With r²SCAN, we obtain for Hf2Zr2C2SO (space group P2/m) a mean distance from Zr to its 3 nearest neighbours of 2.284 Å and a mean distance from Hf to its 3 nearest neighbours of 2.267 Å.